r²SCAN+rVV10 run on EtSH adsorbed on hydroxylated MgO(111), with 13.1 bridging OH per nm², 1.09 intact molecules per nm² finished: net Bader charge on the adsorbate = -0.02 e, vacuum level shift on adsorption = 0.49 eV
DD-PBE0 on HSE06 geometries run on alpha-quartz SiO2 (P3221), B on Si's site next to Hf on Si's site, charge 0, spin 1/2, about C1 symmetry, nucleus: Si with 4 O at 1.60 to 1.65 Å, 3.02 Å from the atom with the most spin (remark: the isotropic part lacks core polarization) finished: isotropic ²⁹Si hyperfine coupling a = 15.6 MHz, axial ²⁹Si hyperfine coupling b (A∥ = a + 2b) = -0.45 MHz
PBE0-D3(BJ)//ωB97X-D3(BJ) run on protolysis of Al(N(CH3)2)3 by PH3 in the gas phase, giving Al(N(CH3)2)2(PH2) and HN(CH3)2 (remark: the same calculation in ωB97M-V missed its lab check on activation energies) finished: activation enthalpy at 298 K (from separated reactants, singlet path) = 41.8 kJ/mol
r2SCAN run on N1 Ta2 (P-31m), boron interstitial (B_i), most stable site, B replaces N and kicks it off its lattice site, B bonded to 6 Ta, displaced N off-lattice finished: vibrational energy ħω of B in the fixed host (lowest of three modes) = 90 meV, vibrational energy ħω of B in the fixed host (middle of three modes) = 90 meV, vibrational energy ħω of B in the fixed host (highest of three modes) = 94 meV
HSE06 run on 4H-SiC, calcium dopant on a silicon site (CaSi), 4H polytype, charge +1, spin 3/2, on the quasi-cubic site of Si, about Cs symmetry, nucleus: C with 3 Si at 1.85 to 1.86 Å and 1 Ca at 2.25 Å, with the most spin, mean of 2 alike (remark: a state with opposed spins is lower; the ground state is unsure) finished: principal ¹³C hyperfine value (smallest in size) = -1.11 MHz, principal ¹³C hyperfine value (middle in size) = -1.13 MHz, principal ¹³C hyperfine value (largest in size) = 53.8 MHz, core-polarization part of the isotropic ¹³C hyperfine coupling = -21.0 MHz
G0W0@ωB97X-D3(BJ)//ωB97X-D3(BJ) run on gaseous GaH(OH)2, name: hydridodihydroxogallium finished: binding energy of occupied level 1 (counted from the highest, with levels of like energy grouped) = 11.6 eV
DLPNO-CCSD(T)/CBS//B3LYP-D4 plus ωB97M-V/SMD solvation run on Ge–Si bond cleavage in GeH2F-SiH3 (a cluster model of SiGe) by HF2⁻ in aqueous solution, extra explicit waters: 3, etchant: 1 M, mechanism: associative (remark: this method missed its lab check; no saddle was found, so a constrained structure stands in for it) finished: Gibbs energy of the first transition state relative to the separated reactants (Ge-F forms and H transfer, 25 °C) = 34.1 kJ/mol, Gibbs energy of the second transition state relative to the separated reactants (Ge-Si breaks, 25 °C) = 161.9 kJ/mol
harmonic transition-state theory on rev-vdW-DF2 run on SiH2I2(ads) → SiH2I(ads) + I(ads) on Si-terminated Mo3Si(110), CO-precovered at 3.0 nm⁻², 1.35 nm² surface supercell (remark: this method missed its lab check on clean surfaces' barriers; it may split as it lands) finished: log10 of the forward rate constant in s⁻¹ (200 °C) = 10.9, log10 of the forward rate constant in s⁻¹ (300 °C) = 11.2, log10 of the forward rate constant in s⁻¹ (400 °C) = 11.4
r²SCAN+rVV10 run on hydroxylated m-HfO2(-111) (2.3 terminal OH and 2.3 μ-OH per nm²), band of the O-H stretch of OH bonded to two Hf (one mode per cell) at the reacting site before the step O-MoF5* + H2O → O-MoF4(OH)* + HF (earlier: MoF6 binds at O-H and loses F as HF), 1.3 nm² supercell (remark: not checked against measurements; other bonds also changed, which the equation doesn't show) finished: infrared intensity (per cell, field normal to the surface) = 39 km/mol
r²SCAN+rVV10 run on Ge(111) with a full monolayer of H in on-top sites, gain peak (mostly the antisymmetric C-H stretch of CH3 bonded to Si) in the infrared difference spectrum (after less before, reacting groups only, field normal to the surface, 20 cm-1 line width) of the step Ge-H* + SiMe3(NMe2) → Ge-SiMe3* + HNMe2, 1.2 nm² supercell (remark: the product may have lower forms) finished: harmonic wavenumber = 3088 cm-1
CCSD(T)//ωB97X-D3(BJ) run on the gas-phase dissociative ionization e⁻ + ZrF4(OH2) → ZrF3(OH2)⁺ + F + 2 e⁻ (remark: not checked against measurements) finished: thermochemical threshold energy at 0 K = 13.05 eV
r²SCAN+rVV10 run on a free-standing (100) film of 6 cation layers cut from polar orthorhombic (Pca21) ZrO2, polar axis c, 1×2 cell, bare, doped with 2 Sc for Zr and 1 O vacancy per 51 Å² cell, dopants in the second cation layer (remark: this method missed its lab check; includes a move of the O vacancy to the surface; includes a rearrangement of a face with the dopants in the middle) finished: segregation energy from the film's middle (negative if favorable) = -0.168 eV per Sc
HSE06 run on interstitial C near the interface of SiO2 on the polar faces of 4H-SiC (model 3), 0.9 Å into the amorphous SiO2 from interface 1, the Si face, (0001), of 4H-SiC against SiO2, bonded to 1 C + 1 H at charge +2, bonded to 1 C + 1 H + 1 Si at charge -2 (remark: one site in one model; the defect moves or rebonds away from this site) finished: net spin moment (charge state -1) = 1 μB, length of the C atom's shortest bond, to H (charge state -1) = 1.080 Å, intrinsic atomic orbital (IAO) charge of the C atom (charge state -1) = -0.45 e, largest Hirshfeld spin of one atom, on C (charge state -1) = 0.48 μB
LAK on r²SCAN geometries run on P63mc phase of AlN incorporating 3.0×10²¹ Se atoms per cm³ in place of 6.25% of its N atoms, periodic charge-neutral doping, pristine r2SCAN lattice constants, SOC not included (remark: not checked against measurements; the structure may be peculiar to so small a cell; the conduction band edge is ill-defined) finished: shift on doping of the lowest level into which the conduction band edge splits (minority spin) = -0.672 eV, spectral weight of the lowest level into which the conduction band edge splits (minority spin) = 43 %, shift on doping of the second-lowest level into which the conduction band edge splits (minority spin) = 0.569 eV, spectral weight of the second-lowest level into which the conduction band edge splits (minority spin) = 42 %
HSE06 run on sinoite (Si2N2O), bismuth dopant on a silicon site (BiSi), charge -2, spin 1/2, about C1 symmetry, nucleus: O with 2 Si at 1.61 to 1.66 Å, 5.27 Å from the atom with the most spin (remark: this charge is never the stable one) finished: isotropic ¹⁷O hyperfine coupling a = -4.84 MHz, axial ¹⁷O hyperfine coupling b (A∥ = a + 2b) = -1.10 MHz, quadrupole coupling eQVzz/h of ¹⁷O = -4.90 MHz, field-gradient asymmetry η = 0.18, net spin on the atom (in its Voronoi cell) = 0.008 electrons, net s spin on the atom (in its PAW sphere) = 0.001 electrons
r²SCAN+rVV10 run on antiparallel bilayer of CdI2-type ZnBr2 on GaSe in AbbA CbA stacking, stacking written from the bottom layer up, anion sites capitalized, lattice mismatch fully accommodated by strain (remark: not checked against measurements; rough, as the fitted sliding curve is poor) finished: interlayer shear mode of rigid layers = 13.1 cm-1